Simulation summary

hexagonal La2O3 (P-3m1), (10-11) surface, 11.8 Å film; DFT (PBEsol); mean distance to the nearest neighbour: 2.275 Å; distance between the film's outermost nuclei: 11.23 Å; shortest distance between two atoms: 2.183 Å
SnPbSSe (R3m), (11-20) facet, thickness t = 4.3 Å; DFT (PBE); mean distance to the nearest neighbour: 2.693 Å; distance between the film's outermost nuclei: 2.102 Å; shortest distance between two atoms: 2.624 Å
cubic strontium fluoride, (111) facet, thickness t = 16.9 Å; DFT (PBE); mean distance to the nearest neighbour: 2.526 Å; distance between the film's outermost nuclei: 15.18 Å; shortest distance between two atoms: 2.516 Å
rhombohedral antimony, (10-11) facet, thickness t = 14.4 Å; DFT (PBE); mean distance to the nearest neighbour: 2.963 Å; distance between the film's outermost nuclei: 12.69 Å; shortest distance between two atoms: 2.959 Å
SnAgNa2 (P63/mmc), (10-10) facet, thickness t = 8.4 Å; DFT (PBE); mean distance to the nearest neighbour: 3.003 Å; distance between the film's outermost nuclei: 7.032 Å; shortest distance between two atoms: 2.781 Å
CdZnSe2 (Cm), (010) surface, 6.2 Å film; DFT (PBEsol); mean distance to the nearest neighbour: 2.451 Å; distance between the film's outermost nuclei: 4.607 Å; shortest distance between two atoms: 2.369 Å
MoTaCN (P3m1), (11-20) facet, thickness t = 7.3 Å; DFT (PBEsol); mean distance to the nearest neighbour: 2.082 Å; distance between the film's outermost nuclei: 5.691 Å; shortest distance between two atoms: 2.021 Å
β-Sn (I41/amd), (110) surface, 10.5 Å film; DFT (PBE); mean distance to the nearest neighbour: 3.013 Å; distance between the film's outermost nuclei: 8.234 Å; shortest distance between two atoms: 2.990 Å
Ca3SrO4 (C2/m), (010) facet, thickness t = 8.6 Å; DFT (PBEsol); mean distance to the nearest neighbour: 2.296 Å; distance between the film's outermost nuclei: 6.984 Å; shortest distance between two atoms: 2.237 Å
InN, (10-10) film, about 12 Å thick, with Ga for the outermost In; DFT (PBEsol); mean distance to the nearest neighbour: 2.033 Å; height between the outermost atoms: 9.717 Å; distance from a replaced site to the nearest atom of the rest of the film: 1.823 Å
MoWSTe3 (C2/m), 2D sheet, 1 ML; rVV10; mean distance to the nearest neighbour: 2.602 Å; height between the outermost atoms: 3.817 Å; lattice constant a: 3.504 Å; lattice constant b: 6.042 Å
Cd2BaSb2 (P-3m1), (10-11) facet, thickness t = 3.7 Å; DFT (PBE); mean distance to the nearest neighbour: 2.981 Å; distance between the film's outermost nuclei: 1.206 Å; shortest distance between two atoms: 2.858 Å
In2Sc2YN5 (Imm2), (010) facet, thickness t = 6.9 Å; DFT (r2SCAN); mean distance to the nearest neighbour: 2.271 Å; distance between the film's outermost nuclei: 4.718 Å; shortest distance between two atoms: 2.150 Å
Ta2AsP (Imm2), (010) surface, 3.4 Å film; DFT (PBE); mean distance to the nearest neighbour: 2.463 Å; distance between the film's outermost nuclei: 4.808 Å; shortest distance between two atoms: 2.425 Å
Ga2TeSe (P63mc), 2D sheet, 4L; r2SCAN+D3(BJ); mean distance to the nearest neighbour: 2.496 Å; height between the outermost atoms: 29.52 Å; mean spacing of the layers: 8.227 Å
MoWTe4 (Cm), 2D sheet, 2L; r2SCAN+D3(BJ); mean distance to the nearest neighbour: 2.719 Å; height between the outermost atoms: 10.70 Å; mean spacing of the layers: 7.106 Å